DFT results

Zr2Pt2GaSb (space group I-42d), vacant zirconium site by DFT-HSE06 → trap level E_t − E_v (−1/−2) 0.62 eV, trap depth E_c − E_t (−1/−2) 0.78 eV, trap level E_t − E_v (−2/−3) 0.74 eV, trap depth E_c − E_t (−2/−3) 0.66 eV, trap level E_t − E_v (−3/−4) 0.87 eV, trap depth E_c − E_t (−3/−4) 0.53 eV
SrLaAgSe2S (space group Cmcm), La vacancy by r²SCAN+rVV10 with HSE06 band edges (remark: further charges may be stable) → zero-phonon transition energy for hole capture by the q = -1 defect 1.16 eV, relaxation energy for hole capture in charge state -1 0.94 eV
HgCd3Te4 (space group I-42m), Te on Hg's site by r²SCAN+rVV10 with HSE06 band edges (remark: further charges may be stable) → trap level E_t − E_v (+2/+1) 0.09 eV, trap depth E_c − E_t (+2/+1) 1.05 eV, trap level E_t − E_v (+1/0) 0.38 eV, trap depth E_c − E_t (+1/0) 0.77 eV, trap level E_t − E_v (0/−2) 1.13 eV, trap depth E_c − E_t (0/−2) 0.01 eV
α-quartz SiO2 (space group P3221), As on Si's site next to Ga on Si's site by PBE0 → trap level E_t − E_v (+1/0) 0.88 eV, trap level E_t − E_v (0/−2) 5.89 eV
θ-aluminium oxide, diffusion of interstitial nitrogen, q=-3 by DFT-r2SCAN (remark: this method missed its lab check) → barrier height for migration in the [0 1 0] direction 1.54 eV
Y6Bi2SbTe3 (001) surface (space group C2/m), top layer a half layer of Bi, then Y by r²SCAN+rVV10 → average surface formation energy 1.17 J/m², average of the principal surface stresses (mean of both faces, tension positive) 0.9 N/m
SnTe5 (space group C2/m) by r²SCAN+rVV10 → shortest Sn–Te bond length 2.97 Å, first-neighbor distance r(Te–Te) 3.01 Å
CdSe (space group P63mc), interstitial H by DFT-HSE06 → trap level E_t − E_v (+1/0) 1.54 eV, trap depth E_c − E_t (+1/0) 0.02 eV
double perovskite La2ZnRhO6, neutral vacant oxygen site, Wyckoff position 4e at (0.26, 0.72, 0.46), O-rich limit by DFT-r2SCAN → E_form 2.93 eV
lithium rubidium molybdate (RbLiMoO4) (space group Cc), substitutional magnesium on the lithium site by r²SCAN with HSE06 band edges (remark: further charges may be stable) → emission linewidth at 300 K for hole capture by the 0 charge state 0.52 eV
NbRh3 (100) surface (space group Pm-3m), top layer 2 Rh, then NbRh and, on the other side, top layer NbRh, then 2 Rh by DFT-r2SCAN → average surface formation energy 2.81 J/m², average of the principal surface stresses (mean of both faces, tension positive) 2.2 N/m
Eu2Mn5Al12 (space group R-3m), dilute-limit Cu incorporation by DFT-r2SCAN (remark: it replaces Mn; with a chemical potential of -0.49 eV for the replaced atom) → ΔH_sol (elemental solute reference) -0.32 eV